Simulation summary

surface reaction MoI₂(ads) + H(ads) → MoI(ads) + HI(ads) on Mo(111) | RPBE//rev-vdW-DF2 | ΔE‡ from the separately adsorbed reactants: 2.55 eV
BH₃* + Cl* → BH₂* + HCl* on Ru(0001) (5.9 Cl/nm² precoverage), simulation cell of 1.02 nm² in the surface plane | r2SCAN+rVV10//rev-vdW-DF2 (remark: the same calculation in rev-vdW-DF2 missed its lab check on clean surfaces' barriers) | ΔE‡ from the separately adsorbed reactants: 1.75 eV | reverse activation barrier from the separately adsorbed products: 1.03 eV
step from cyclo[C(CH₃)CH(O)CHCHCH]* and O* (initial state) to cyclo[C(CH₃)CH(O)CHCCH]* and OH* (final state) on the Ir(100) facet | optB88-vdW//rev-vdW-DF2 (remark: the same calculation in rev-vdW-DF2 missed its lab check; the barrier may be too low, as DFT didn't follow the whole path) | ΔE‡ from the separately adsorbed reactants: 1.28 eV
reaction Rh(acac)(CO)2* + H* → Rh(CO)2* + Hacac* on Rh(211) precovered with 11.2 H per nm², 1.78 nm² cell, Hacac: acetylacetone (enol), acac: acetylacetonate | RPBE//rev-vdW-DF2 (remark: the barrier may be too low, as DFT didn't follow the whole path; DFT didn't follow the whole path) | ΔE‡ from the separately adsorbed reactants: 0.33 eV
Langmuir–Hinshelwood step AlCl(a) + H(a) → Al(a) + HCl(a) on the Al-terminated (101̄1) face of Ni₂Al₃ | RPBE//rev-vdW-DF2 (remark: probably too high; only an estimate, as no saddle converged) | ΔE‡ from the separately adsorbed reactants: 2.28 eV
step MoO₂Br₂* + Si* -> MoO₂Br* + SiBr* over Mo/Si-terminated tetragonal-phase MoSi₂(110) | RPBE//rev-vdW-DF2 | ΔE‡ from the separately adsorbed reactants: 0.86 eV